Simulation summary

rigid-ion Morse (force field) gives tetragonal Mg2Zn3O5 (#119) a volume of 12 Å³ per atom.